Compound & Symmetry & Case & expt. & Method & Remark & Result \\
\hline
ordered Hf0.4Zr0.6O2 & #139 & -1.5% equibiaxial strain in (001), other strain components zero & - & DFT-PBE & - & direction-averaged hole mass m_h (harmonic mean) 0.743 mₑ; strain energy E_s 10.68 meV atom⁻¹; mean in-plane stress σ_∥ (positive = tensile) -10.14 GPa \\
ScAl3O6 & #146 & - & - & DFT-PBEsol & - & mass density 3.986 g cm⁻³; mean NN distance 1.888 Å; lattice constant a 4.920 Å; c 13.23 Å; mean distance between the scandium site and the 6 closest atoms 2.103 Å \\
VNi4As2 & #136 & - & - & DFT-PBE & - & average volume per atom 13 Å3/atom \\
BaCd2P2 & #164 & +1% (11-20) biaxial strain & - & DFT-PBE & - & strain component in the direction normal to (11-20) -0.549 % \\
ordered Sn0.25Si0.75 & #156 & - & - & revPBE & doubtful: so small a gap may close between the k-points & computed band gap E_g 0.1 eV \\
MnFeCo6 & #123 & - & - & revPBE & - & D(E) averaged from about 0.2 eV below to about 0.2 eV above E_F 1.356 states/eV per atom; spin polarization near the Fermi level -23.10 %; maximum local spin moment 2.609 μB \\
MgGeO2 & #129 & - & - & rVV10 & - & E_form -1.8 eV/atom \\
ZrMo2O8 & - & nanosheet, both in-plane lattice constants changed by +1% & - & DFT (r2SCAN) & - & conduction-band effective mass 0.66 mₑ \\
NbTiN2 & #160 & - & - & PET-OMAD-S (machine-learned potential) & - & average volume per atom 12 Å3/atom \\
GaAl2As3 & P3m1 & - & - & GFN1-xTB (tight binding) & - & wavenumber of the lowest-lying optical phonon at the Brillouin zone centre (negative if imaginary) 43.25 cm⁻¹ \\
InSbSe3 & #160 & -1.5% (0001) biaxial strain & unstrained InSbSe3 (α, orthorhombic): density 6.07 g/cm³ & r2SCAN+D3(BJ) & - & lattice constant a 3.941 Å; c 28.82 Å; mass density 6.084 g cm⁻³; mean NN distance 2.741 Å; shortest In nearest-neighbour distance 2.651 Å; longest center-to-vertex distance in the In coordination polyhedron 2.891 Å \\
cubic Laves phase LaAl2 & Fd-3m & at 4.5 GPa & - & PET-OMAD-S (machine-learned potential) & - & wavenumber of the lowest-lying optical phonon at the Brillouin zone centre (negative if imaginary) 90.29 cm⁻¹ \\